Formula & Case & Theory & Remark & Intrinsic coercive field for forward switching, from the steepest slope of the energy path [MV/cm] & Homogeneous-switching coercive field from the path's steepest slope, backward [MV/cm] \\
\hline
lanthanum-doped wurtzite AlN (25% of cation sites) & fully relaxed, one Al$_{36}$La$_{12}$N$_{48}$ SQS, uniform switching through the layered hexagonal (P6_3/mmc) structure & LDA & the same calculation in r2SCAN+rVV10 missed its lab check; real films switch at far lower fields & 36.0 & 36.0 \\
wurtzite GaN with 8.33% Ca and 8.33% Ge on the cation sublattice & fully relaxed, one Ga$_{40}$Ca$_4$Ge$_4$N$_{48}$ SQS, uniform switching through the layered hexagonal (P6_3/mmc) structure & PBEsol & the same calculation in r2SCAN+rVV10 missed its lab check; real films switch at far lower fields & 39.2 & 39.1 \\
polar orthorhombic (Pca21) HfO2 with La on 6.25% of the cation sites and compensating vacancies on 1.56% of the O sites, with the dopants filling adjacent cation planes in turn, normal to the polar phase's c axis & stress-free, Hf30La2O63 cell, uniform polarization reversal with the polar and spacer layers swapping roles & PBEsol & the same calculation in r2SCAN+rVV10 missed its lab check; real films switch at far lower fields & 14.3 & 13.7 \\
Ce-doped polar orthorhombic ZrO$_2$ (Pca2₁) with Ce on 9.38% of cation sites & at zero stress, one Zr$_{29}$Ce$_3$O$_{64}$ SQS realization, spatially uniform switching, roles of polar and spacer layers exchanged & PBEsol & the same calculation in r2SCAN+rVV10 missed its lab check; real films switch at far lower fields & 7.4 & 6.8 \\
polar orthorhombic HfO$_2$ (space group 29) with cation-site Ca at 3.12% and compensating O vacancies on 1.56% of the O sublattice & uniform switching with polar-spacer interchange, (001) film, ε$_{biax}$ = -2%, one quasirandom Hf$_{31}$CaO$_{63}$ cell & r2SCAN & the same calculation in r2SCAN+rVV10 missed its lab check; real films switch at far lower fields & 15.6 & 15.0 \\
HfO$_2$:(Nb,N) in the polar Pca2₁ phase, 6.25% cation-site Nb and 3.12% anion-site N & zero stress, single Hf$_{30}$Nb$_2$O$_{62}$N$_2$ SQS, homogeneous polarization switching via Pbcm, O ions crossing the cation planes & r²SCAN+rVV10 & this method missed its lab check; real films switch at far lower fields & 17.2 & 17.1 \\
wurtzite Al$_{0.75}$Sc$_{0.25}$N:Zn (18.8% of cation sites) with compensating N vacancies (6.25% of N sites) & fully relaxed, one Al$_{27}$Sc$_{12}$Zn$_9$N$_{45}$ SQS, uniform switching through the layered hexagonal (P6_3/mmc) structure & PBEsol & the same calculation in r2SCAN+rVV10 missed its lab check; real films switch at far lower fields & 9.8 & 11.3 \\
polar orthorhombic HfO$_2$ (S.G. 29, Pca21), 1.56% O site vacancies, uncompensated & zero stress, Hf$_{32}$O$_{63}$ supercell, homogeneous polarization switching via the tetragonal phase & LDA & the same calculation in r2SCAN+rVV10 missed its lab check; real films switch at far lower fields & 19.8 & 19.4 \\
Zr-doped polar orthorhombic HfO$_2$ (Pca2₁) with Zr on 50% of cation sites & stress-free, single Hf$_{16}$Zr$_{16}$O$_{64}$ special quasirandom structure, collective polarization reversal through the nonpolar tetragonal intermediate & PBEsol & the same calculation in r2SCAN+rVV10 missed its lab check; real films switch at far lower fields & 14.3 & 14.3 \\
wurtzite AlN with Er on 16.7% of the cation sites & stress-free, one quasi-random Al40Er8N48 cell, uniform polarization reversal through the layered hexagonal structure & LDA & the same calculation in r2SCAN+rVV10 missed its lab check; real films switch at far lower fields & 23.0 & 22.8 \\
polar orthorhombic HfO$_2$ (space group 29) with cation-site Ba at 3.12% and compensating O vacancies on 1.56% of the O sublattice & ε = +2% (biaxial), (111) film, Hf$_{31}$BaO$_{63}$ SQS supercell, uniform P reversal, oxygen moving across the cation planes via a Pbcm structure & r²SCAN+rVV10 & this method missed its lab check; real films switch at far lower fields & 18.7 & 17.0 \\
polar orthorhombic ZrO$_2$ (space group 29) with cation-site Dy at 6.25% and compensating O vacancies on 1.56% of the O sublattice & at zero stress, one Zr$_{30}$Dy$_2$O$_{63}$ SQS realization, spatially uniform switching, roles of polar and spacer layers exchanged & r2SCAN & the same calculation in r2SCAN+rVV10 missed its lab check; real films switch at far lower fields & 7.1 & 5.5 \\
Ce-doped polar orthorhombic Hf$_{0.5}$Zr$_{0.5}$O$_2$ (Pca2₁) with Ce on 6.25% of cation sites & at zero stress, one Hf$_{15}$Zr$_{15}$Ce$_2$O$_{64}$ SQS realization, spatially uniform switching, roles of polar and spacer layers exchanged & r²SCAN+rVV10 & this method missed its lab check; another path to the same state is lower; real films switch at far lower fields & 15.7 & 15.7 \\
polar orthorhombic HfO$_2$ (space group 29) with cation-site Ca at 6.25% and compensating O vacancies on 3.12% of the O sublattice & zero stress, single Hf$_{30}$Ca$_2$O$_{62}$ SQS, homogeneous polarization switching via Pbcm, O ions crossing the cation planes & LDA & the same calculation in r2SCAN+rVV10 missed its lab check; real films switch at far lower fields & 20.0 & 20.0 \\
lanthanum-doped wurtzite Al$_{0.67}$Sc$_{0.33}$N (12.5% of cation sites) & fully relaxed, one Al$_{26}$Sc$_{16}$La$_6$N$_{48}$ SQS, uniform switching through the layered hexagonal (P6_3/mmc) structure & LDA & the same calculation in r2SCAN+rVV10 missed its lab check; real films switch at far lower fields & 15.8 & 17.1 \\
gadolinium-doped wurtzite AlN (8.33% of cation sites) & (0001) layer under equibiaxial strain of +3%, one Al$_{44}$Gd$_4$N$_{48}$ special quasi-random cell, domain-wall-free polarity inversion through the h-BN-like layered structure & r²SCAN+rVV10 & this method missed its lab check; real films switch at far lower fields & 23.5 & 23.4 \\